Computed values

Formula & Case & Functional & Remark & NQCC C_Q for Ga-71 [MHz] \\
\hline
InGaZnO$_4$ in a low-density amorphous state at 5.24 g/cm³ & Ga atom (bonded to 4 O; 3.13 Å from the defect) at interstitial H (charge -1; as H on metal; nearest metals In at 1.7 Å, Ga at 3.1 Å, Ga at 3.5 Å, Zn at 3.7 Å and Ga at 3.7 Å) & HSE06 on r2SCAN geometries & such values missed their lab check; a learned potential made the glass; usually not the lowest form at this charge & 17.8 \\